Formula & System & Theory & Remark & Result \\
\hline
slab model of the monoclinic Hf0.5Zr0.5O2 (110) surface (P21/c, free-standing, 8 cation layers) & Hf and Zr in alternate planes, at +1.5% biaxial strain, bare & HSE06 on r2SCAN+rVV10 geometries & this method missed its lab check; the k-mesh can miss a band edge & ionisation energy (from the bulk band edge, face with the higher vacuum level) 6.76 eV; ionisation energy (from the bulk band edge, face with the lower vacuum level) 6.74 eV \\
vacuum-separated HfO2 (010) slab containing 4 cation planes and constructed from the non-centrosymmetric orthorhombic structure (space group Pca2_1) & polar axis c, bare & HSE06 on r2SCAN+rVV10 geometries & this method missed its lab check; it may have no barrier to the lower form; only metastable; the k-mesh can miss a band edge & ionisation energy (from the bulk band edge, mean of both faces) 8.60 eV \\
a free-standing (101) film of 5 cation layers cut from tetragonal (P42/nmc) ZrO2 & indexed on a 3.6 × 3.6 × 5.2 Å cell, with 6 H2O taken up on each face per 45 Å² cell & one-shot HSE06 on r2SCAN+rVV10 orbitals and geometries & this method missed its lab check; some molecules are loosely bound and turn easily; sensitive to the arrangement of H; the k-mesh can miss a band edge & ionisation energy (from the bulk band edge, mean of both faces) 6.51 eV \\